First-principles data

## ordered Cd0.5Hg0.5InAlO4 (Pm, monoclinic)
DFT (PBE) results
enthalpy of mixing ΔH_mix from the R3m end members HgInAlO4 and CdInAlO4: 0.387 meV atom⁻¹